First-principles data

When CaGd4O7 (P-1) is calculated with r²SCAN, the electron mass (along a) is 0.93 m_e, the electron mass (at 6° from b) is 1.6 m_e and the electron mass (at 6° from the normal to the ab plane) is 2.3 m_e.

We ran r²SCAN on RbSb2(PO4)(SO4)2 (P-1, No. 2) and found that its electron mass (at 17° from a) is 0.67 m_e, its electron mass (at 14° from [1−11]) is 2.9 m_e and its electron mass (at 13° from [1−1−1]) is 11 m_e.

We ran r²SCAN on RbNa2B6O10Cl (P212121, No. 19) and found that its electron mass (along a) is 0.54 m_e, its electron mass (along b) is 0.57 m_e and its electron mass (along c) is 0.57 m_e.

We ran r2SCAN+rVV10 on UTeI (Pmmn) and found that its electron mass (along a) is 0.38 m_e, its electron mass (along c) is 0.67 m_e and its electron mass (along b) is 3.1 m_e.

We ran r2SCAN+rVV10 on AgBeCl3 (P21/c, No. 14) and found that its electron mass (at 11° from a) is 0.42 m_e, its electron mass (along b) is 0.48 m_e and its electron mass (at 11° from the normal to the ab plane) is 0.62 m_e.

When Ca2ZnWO6 (C2/m, No. 12) is calculated with r²SCAN, the electron mass (along b) is 1.1 m_e, the electron mass (at 12° from c) is 5.8 m_e and the electron mass (at 12° from the normal to the bc plane) is 8.6 m_e.

When monoclinic wolframite-type CuWO4 is calculated with r²SCAN, the electron mass (at 23° from the normal to the bc plane) is 1.4 m_e and the electron mass (at 23° from c) is 7.0 m_e.

We ran r2SCAN+rVV10 on In2S3 (Cmc21) and found that its electron mass (along a) is 0.18 m_e, its electron mass (along c) is 0.19 m_e and its electron mass (along b) is 0.20 m_e.

We ran r2SCAN+rVV10 on La2NiSiI2 (P3m1, No. 156) and found that its electron mass (in the ab plane) is 3.7 m_e and its electron mass (along c) is 14 m_e.

When Ba2SmUO6 (I4/m, No. 87) is calculated with r2SCAN+U, the electron mass (in the ab plane) is 2.9 m_e and the electron mass (along c) is 2.2 m_e.

When SrZnTi2O6 (C2/c, No. 15) is calculated with r²SCAN, the electron mass (at 16° from [10−1]) is 2.0 m_e and the electron mass (at 7° from [101]) is 6.0 m_e.

When CsKMnCl4 (P21/m) is calculated with r2SCAN+U+rVV10, the electron mass (along b) is 0.66 m_e, the electron mass (at 14° from [101]) is 0.67 m_e and the electron mass (at 12° from [10−1]) is 0.88 m_e.

We ran r²SCAN on CsAuI4O12 (P-1, No. 2) and found that its electron mass (at 23° from [10−1]) is 4.8 m_e, its electron mass (at 13° from b) is 7.3 m_e and its electron mass (at 5° from [101]) is 27 m_e.

We ran r2SCAN+rVV10 on KNaPt(CN)4·3H2O (Cc, No. 9) and found that its electron mass (along c) is 0.14 m_e, its electron mass (along b) is 13 m_e and its electron mass (normal to the bc plane) is 18 m_e.

We ran r²SCAN on Na2CaTiO4 (I-42m, No. 121) and found that its electron mass (in the ab plane) is 0.76 m_e and its electron mass (along c) is 0.62 m_e.

When Li2HgCl4 (P-42m) is calculated with r2SCAN+rVV10, the electron mass (in the ab plane) is 0.46 m_e and the electron mass (along c) is 0.45 m_e.

We ran r2SCAN+rVV10 on KMgAlCl6 (P-31c, No. 163) and found that its electron mass (in the ab plane) is 0.55 m_e and its electron mass (along c) is 0.56 m_e.

When CuNi(CN)4 (Cmcm) is calculated with r2SCAN+rVV10, the electron mass (along b) is 6.7 m_e and the electron mass (along a) is 6.7 m_e.

When KBa2P5 (Cmc21, No. 36) is calculated with r2SCAN+rVV10, the electron mass (along a) is 0.41 m_e, the electron mass (along b) is 1.0 m_e and the electron mass (along c) is 1.3 m_e.

When Li2CrV(PO4)2(OH)2 (P-1) is calculated with r2SCAN+U, the electron mass (along a) is 5.0 m_e and the electron mass (at 8° from b) is 26 m_e.

We ran r2SCAN+rVV10 on Janus SnSeS (P3m1) and found that its electron mass (in the ab plane) is 0.34 m_e and its electron mass (along c) is 0.67 m_e.

We ran r²SCAN on K2TiO3 (Cmcm, No. 63) and found that its electron mass (along c) is 1.1 m_e, its electron mass (along a) is 3.3 m_e and its electron mass (along b) is 6.3 m_e.

We ran r²SCAN on Li3TbSc2Se6 (C2/m) and found that its electron mass (along b) is 0.50 m_e, its electron mass (at 8° from a) is 0.54 m_e and its electron mass (at 8° from the normal to the ab plane) is 0.77 m_e.

When monoclinic Zn3(BO3)2 is calculated with r²SCAN, the electron mass (at 4° from the normal to the ab plane) is 0.43 m_e, the electron mass (along b) is 0.45 m_e and the electron mass (at 4° from a) is 0.47 m_e.